Calculations on ordered AlP₀.₆As₀.₄ (space group No. 119) ((110)-plane biaxial strain: -2.25%) with AM05 yield a mean atomic volume of 21.0 Å3/atom. With PBE, we obtain for CrNbSi (space group No. 189) a mean atomic volume of 14.1 Å3/atom. Calculations on ordered Si₀.₅Ge₀.₅ (space group No. 156) with r²SCAN yield a mean atomic volume of 21.3 Å3/atom. Calculations on ordered Ag₂Se₀.₂₅S₀.₇₅ (space group No. 221) with AM05 yield a mean atomic volume of 19.9 Å3/atom. With GFN1-xTB (tight binding), we obtain for ordered GaP₀.₄As₀.₆ (space group No. 119) (+1% axial strain in the [100] direction) a mean atomic volume of 23.5 Å3/atom. With PBE, we obtain for ordered Ba₀.₅Ca₀.₅HfO₃ (space group No. 123) a mean atomic volume of 14.3 Å3/atom. Calculations on RuPtCu2Al8 (space group C222) (-1.5% biaxial strain in the (001) plane) with PET-MAD-S 1.6 (machine-learned potential) yield a mean atomic volume of 15.0 Å3/atom. With PBEsol, we obtain for Hf₃GeO₈ (space group No. 65) (pressurized to 9 GPa) a mean atomic volume of 9.9 Å3/atom. With PBEsol, we obtain for HfK₂F₆ (space group No. 15) a mean atomic volume of 14.1 Å3/atom. Calculations on Ir₂Co₃Si₁₀ (space group No. 166) ((010)-plane biaxial strain: -1.6%) with PET-OMat-S (machine-learned potential) yield a mean atomic volume of 13.8 Å3/atom. With PET-OMat-S+D3(BJ) (machine-learned potential), we obtain for NbCl₂Br₂ (space group No. 8) (pressurized to 3 GPa) a mean atomic volume of 23.8 Å3/atom. With MACE-MPA-0 (machine-learned potential), we obtain for B27 TiSi (-1.5% axial strain in the [010] direction) a mean atomic volume of 14.6 Å3/atom. With r²SCAN, we obtain for AlNbN₂ (space group No. 164) a mean atomic volume of 9.6 Å3/atom. Calculations on CuSnO₂ (space group No. 99) with rev-vdW-DF2 yield a mean atomic volume of 16.1 Å3/atom. Calculations on Ni₃Co₅Fe₂ (space group No. 156) with PBEsol yield a mean atomic volume of 10.5 Å3/atom. Calculations on Li2TaNbO6 (space group R3) with PBE yield a mean atomic volume of 10.8 Å3/atom.